Calculated properties

r²SCAN on HSE06 geometries gives vanadium incorporated on the Ga sublattice in zincblende GaAs (F-43m, No. 216) (charge 0, spin 1, about Td symmetry, nucleus: As with 3 Ga at 2.45 to 2.46 Å and 1 V at 2.47 Å, 2.47 Å from the atom with the most spin, mean of 4 alike) a quadrupole coupling constant e²qQ/h of ⁷⁵As of -76.1 MHz and an integrated spin magnetization in the atom's Voronoi volume of -0.048 electrons.